First-principles data

[r²SCAN] W26C27 in Amm2, #38: shear modulus G = 270 GPa, Young's modulus E = 655 GPa
[r²SCAN+U] NiSbAsO4 in Pmc21, #26, O interstitial: interstitial oxygen binding energy = 1.16 eV, ΔV on adding one O atom = 4.1 Å3, change in total magnetization of the cell upon insertion of one O atom = 0.00 μB, magnitude of the volume change on inserting one O atom = 4.1 Å3
[vdW-DF-cx] RbSi3BP4 in P21/m, #11: net spin moment = 0.00 μB per atom
[r²SCAN] Re3RuNi2O11F in P-1, #2: K0 = 199 GPa
[r²SCAN] Ti2ScCuS6 in Cm, #8, ISPIN = 1: heat of formation = -1.48 eV per atom
[r²SCAN] Ru3RhSi4 in Im-3m: K0 = 269 GPa
[r²SCAN] Be2Ge2SbAs3 in C2, #5: K0 = 71 GPa
[HSE06 with spin-orbit coupling] TlBiS2 in R-3m: minimum direct gap minus fundamental gap from HSE06 with spin-orbit coupling = 0.00 eV, Eg(HSE06) − Eg(HSE06+SOC) = 0.56 eV